Calculated properties

Compound & Symmetry & Case & Functional & Remark & Result \\
\hline
methylated a-SiO$_{2}$ slab modeling SiOCH, bearing 2.8 Si-CH$_{3}$ groups and 1.4 OH groups per nm² & - & reaction BuPO3H2 → O2P(OH)Bu* + H* (by O-H scission, opening one of the surface's Si-O bonds; BuPO3H2 = butylphosphonic acid), A = 1.45 nm² per cell & optB88-vdW//r2SCAN+rVV10 & r2SCAN+rVV10 missed its lab check on barriers; a lower path may exist; one patch of a glass that a learned potential made; the slab may have a lower form & E$_{TS}$ − E$_{IS}$, with the adsorbed state as initial state (IS) 1.57 eV; transition-state energy referenced to the reactants at infinite separation 0.15 eV \\
gas-phase dissociative ionization e⁻ + Hf(NH2)(NMe2)3 → Hf(NMe2)3⁺ + NH2 + 2 e⁻ & - & - & PBE0-D3(BJ)//ωB97X-D3(BJ) & not checked against measurements & thermochemical threshold at 0 K 9.71 eV \\
NiSi & Pnma & randomly distributed O interstitials, c = 12.0/100 per lattice site & LDA on PBEsol geometries & a cell changed shape, which a film might not allow; not fully relaxed & DOS at E$_{F}$ 0.34 states/(eV atom) \\
monoclinic HfO$_{2}$ & P2$_{1}$/c & C at an interstitial site (C$_{i}$), N↑ − N↓ equivalent to 1 μB at q = +3 and 0 μB at q = +2, higher-lying local minimum at q = +2 & HISS & one charge is never the lowest (negative U); the host also self-traps holes; such values missed their lab check & emission FWHM at 0 K for hole capture in charge state +2 0.68 eV \\
gaseous TaHF⁻ & - & anion of: fluorohydridotantalum & ωB97M-V//ωB97X-D3(BJ) & - & spin multiplicity of the ground state 3 \\
Cu & Fm-3m & pair of substitutional manganese (replacing copper) and interstitial carbon atoms, 108-site supercell, pair separation 3.08 Å, 3 common host neighbors, C coordinated by 6 Cu & PBEsol on rescaled r2SCAN geometries & not checked against measurements & pair binding energy (positive when binding is favorable) 0.030 eV \\
clean (0001) surface of ruthenium & - & reaction HfCpCl3 → C5H4Cl3Hf* + H* (by C-H scission; HfCpCl3 = trichloro(cyclopentadienyl)hafnium) at a full inhibitor layer of (dimethylamino)trimethylsilane (bound by SiMe3(NMe2) → SiC5H14N* + ½ H2; 1.9 per nm²), A = 1.57 nm² per cell & optB88-vdW//r2SCAN+rVV10 & not checked against measurements; the inhibitors move aside, over an unknown barrier & reaction energy to the adsorbed products, relative to the separated reactants -1.01 eV \\
interstitial H in amorphous In-Ga-Zn oxide (In:Ga:Zn = 1:1:2) & - & mean over sites & r²SCAN & a learned potential made the glass; not checked against measurements; the RPA puts such levels lower in energy & position of the (+1/-1) defect level below the bottom of the conduction band (hydride centres only in the -1 state) -1.03 eV \\
4H-CSi & - & N at an interstitial site complexed with N at an interstitial site (N$_{i}$–N$_{i}$), 4H polytype, charge -2, Cs symmetry, local vibrational mode: the highest of 6 found about its light atoms & RPBE at r2SCAN's lattice & further local modes may be missing & harmonic vibrational frequency 1223 cm⁻¹ \\
intermediate of the gas-phase oxidative addition Cu(hfac) + Si2H6 → Cu(SiH3)2(hfac) & - & singlet, with both the old and the new bonds; hfac: hexafluoroacetylacetonate & ωB97X-D3(BJ) & - & entropy relative to the separated reactants at 298 K and 1 bar -163.1 J/(mol K); Cu···H separation in the shorter of the additional bonds joining the reactants 1.80 Å; MBO(Cu–H) for the shorter additional inter-reactant bond 0.23; Cu···H separation in the longer of the additional bonds joining the reactants 1.81 Å; Mayer bond order of the longer additional Cu-H bond between the two reactants 0.22; net Hirshfeld charge on the first reactant moiety -0.09 e \\
InGaZnO4 & P2/m & N on O's site next to a vacancy of Zn, Ga and Zn ordered in rows, charge -2, spin 1/2, on the O site with 2 Ga and 2 Zn at a mean 2.03 Å, about Cs symmetry, nucleus: Zn with 1 N at 1.95 Å and 4 O at 2.00 to 2.15 Å, 1.95 Å from the atom with the most spin & r2SCAN on HSE06 geometries & - & ⁶⁷Zn quadrupolar coupling constant C$_{Q}$ -17.5 MHz; integrated spin magnetization in the atom's Voronoi volume 0.003 electrons \\
Si$_{0.5}$Ge$_{0.5}$(100) 2×1 with a single H bonded to each dimer atom & - & etch step Cl2(g) → Cl (on a further Si) + Cl (on a further Si), with the surface's Ge-Si and Ge-Si parted (the first reaction of Cl2 near the Ge-Ge back bond of (*Ge)2(*SiH)GeH), surface area of 1.22 nm² per cell & transition-state theory on rev-vdW-DF2//r2SCAN+rVV10 & r2SCAN+rVV10 missed its lab check on barriers; a lower path may exist; another bond may react more easily; one random arrangement of the alloy; the path was followed in a higher electronic state & log10 of the rate per vacant site in s⁻¹ for barrier crossing from the gas phase, 1 Torr and 250 °C 4.5; log10 of the rate per vacant site in s⁻¹ for barrier crossing from the gas phase, 1 Torr and 600 °C 4.0; log10 k (k in s⁻¹) at 25 °C, starting from the adsorbed state 10.3; log10 k (k in s⁻¹) at 250 °C, starting from the adsorbed state 11.1; log10 k (k in s⁻¹) at 600 °C, starting from the adsorbed state 11.6 \\